Simulation summary

Formula; Space group; Method; Energy of formation [eV/atom]
CuNiO3; R3c; DFT-r2SCAN; -0.82
calcium copper nickel telluride CaCuNiTe3; P4/nmm; DFT-r2SCAN; -0.58
Ge3TaSb23Se43; R3; r2SCAN+rVV10; -0.21
Sr2OTe; P4/nmm; DFT-r2SCAN; -2.51
TbSn3Bi5 intermetallic; P3m1; r2SCAN+rVV10; -0.14
scandium iridium sulfide ScIrS3; P-1; r2SCAN+rVV10; -1.29
In2SiO3; Pnma; DFT-r2SCAN; -1.95
Zr5Al3C2; I4/mmm; DFT-r2SCAN; -0.54